## defect chalcopyrite zinc aluminum selenide
LDA results
relative energy vs. the P$\bar{4}$2m polymorph: -7.06 meV atom⁻¹

## defect chalcopyrite zinc aluminum telluride
r²SCAN results
relative energy vs. the P$\bar{4}$2m polymorph: -8.63 meV atom⁻¹

## MgAl$_2$Se$_4$ (I$\bar{4}$2m, no. 121)
LDA results
remark: doubtful: it includes the strain energy of another functional's geometry
relative energy vs. the P$\bar{4}$2m polymorph: -0.44 meV atom⁻¹